First-principles data

With optB88-vdW//rev-vdW-DF2, we obtain for the reaction AlH(N(CH3)2)* → Al(N(CH3)2)* + H* on Al/Ru-terminated RuAl(110) (remark: the same calculation in rev-vdW-DF2 missed its lab check; the top lies below the separated reactants or products) an activation energy from the adsorbed reactant of 0.07 eV.
Calculations on the elementary step CCCH$_{2}$O* + * → CCCHO* + H* on Ir(100) with optB88-vdW//rev-vdW-DF2 (remark: the same calculation in rev-vdW-DF2 missed its lab check) yield an activation energy from the adsorbed reactant of 0.88 eV.
With rev-vdW-DF2, we obtain for the reaction Al(dmap)I* → AlI* + dmap* on Al-terminated Ni2Al3(10-11) (dmap: 1-dimethylamino-2-propoxide) (remark: this method missed its lab check; DFT didn't follow the whole path) an activation energy from the adsorbed reactant of 0.93 eV.
Calculations on the reaction HI* → H* + I* on Rh(111) precovered with 3.0 PF3 per nm² (1.01 nm² cell) with rev-vdW-DF2 (remark: this method missed its lab check on clean surfaces' barriers; the saddle is mainly another motion than the bond's breaking) yield an activation energy from the adsorbed reactant of 0.06 eV and an E$_{TS}$ − E(separately adsorbed products) of 1.92 eV.